Formula, Case, Functional, Remark, Result
amorphous In-Ga mixed oxide with a molar In-to-Ga ratio of 1:5, "Ga atom (bonded to 5 O; 3.66 Å from the defect) at an O vacancy holding two H (charge 0; as two H on metals; the missing O was bonded to 3 Ga; nearest metals Ga at 1.9 Å, Ga at 1.9 Å, Ga at 2.1 Å, Ga at 3.1 Å and Ga at 3.6 Å)", DFT-r2SCAN, such values missed their lab check; a learned potential made the glass, gallium-71 quadrupolar coupling C_Q -23.4 MHz; EFG tensor asymmetry 0.81
amorphous Ga-Zn mixed oxide with a molar Ga-to-Zn ratio of 5:1, "Ga atom (bonded to 5 O; 3.80 Å from the defect) at interstitial H (charge -1; as H on metal; nearest metals Ga at 1.7 Å, Ga at 1.8 Å, Ga at 2.8 Å, Ga at 3.0 Å and Ga at 3.6 Å)", DFT-r2SCAN, such values missed their lab check; a learned potential made the glass; usually not the lowest form at this charge; includes a lasting rearrangement of the glass, gallium-71 quadrupolar coupling C_Q 17.8 MHz; EFG tensor asymmetry 0.81
amorphous In-Ga oxide (In:Ga = 1:2), "Ga atom (bonded to 5 O; 3.69 Å from the defect) at an O vacancy (charge 0; the missing O was bonded to 2 In and 1 Ga; nearest metals Ga at 1.6 Å, In at 1.7 Å, In at 2.7 Å, In at 2.9 Å and Ga at 3.4 Å)", HSE06 on r²SCAN geometries, "such values missed their lab check; a learned potential made the glass; the sign means little, as η is near 1", gallium-71 quadrupolar coupling C_Q 23.8 MHz
amorphous Ga-Zn mixed oxide with a molar Ga-to-Zn ratio of 2:1, "Ga atom (bonded to 4 O at 1.82 to 1.92 Å), undefected host, quenched structure no. 5", HSE06 on r²SCAN geometries, "such values missed their lab check; a learned potential made the glass; the sign means little, as η is near 1", gallium-71 quadrupolar coupling C_Q -21.6 MHz
amorphous form of Ga₂O₃, "Ga atom (bonded to 4 O; 3.74 Å from the defect) at an O vacancy (charge +2; the missing O was bonded to 3 Ga; nearest metals Ga at 2.4 Å, Ga at 2.7 Å, Ga at 2.8 Å, Ga at 3.0 Å and Ga at 3.0 Å)", DFT-r2SCAN, such values missed their lab check; a learned potential made the glass, gallium-71 quadrupolar coupling C_Q -9.0 MHz; EFG tensor asymmetry 0.79
"amorphous multicomponent oxide with In, Ga and Zn cations in a mole ratio of 1:4:1", "Ga atom (bonded to 4 O; 2.97 Å from the defect) at interstitial H (charge -1; as a hydroxyl; nearest metals Ga at 2.5 Å, Zn at 2.7 Å, In at 2.7 Å, Ga at 3.0 Å and In at 3.0 Å)", DFT-r2SCAN, "such values missed their lab check; a learned potential made the glass; it may ionize in a larger cell; metals trap two of the electrons, and in HSE06 such forms are almost never as stable as charge +1; includes a lasting rearrangement of the glass", gallium-71 quadrupolar coupling C_Q 13.8 MHz; EFG tensor asymmetry 0.52
amorphous Ga-Zn mixed oxide with a molar Ga-to-Zn ratio of 1:1, "Ga atom (with a share of the trapped electrons; neighbours O at 1.86, 1.90 and 1.98 Å; nearest metal Zn at 2.44 Å; 3.14 Å from the defect) at an O vacancy holding one H (charge -1; as H on metal; the missing O was bonded to 2 Ga and 1 Zn; nearest metals Zn at 1.7 Å, Ga at 1.9 Å, Zn at 2.5 Å, Zn at 3.0 Å and Ga at 3.1 Å)", LAK on r²SCAN geometries, such values missed their lab check; a learned potential made the glass; metals trap two of the electrons; includes a lasting rearrangement of the glass, gallium-71 quadrupolar coupling C_Q -28.2 MHz; EFG tensor asymmetry 0.64
"amorphous multicomponent oxide with In, Ga and Zn cations in a mole ratio of 2:3:1", "Ga atom (neighbours O at 1.75, 1.78 and 1.83 Å; nearest metal Ga at 3.16 Å; 2.06 Å from the defect) at an O vacancy (charge +2; the missing O was bonded to 2 In and 1 Ga; nearest metals In at 1.7 Å, Ga at 2.1 Å, In at 2.5 Å, Ga at 2.8 Å and Zn at 3.0 Å)", HSE06 on r²SCAN geometries, such values missed their lab check; a learned potential made the glass; includes a lasting rearrangement of the glass, gallium-71 quadrupolar coupling C_Q 65.8 MHz; EFG tensor asymmetry 0.27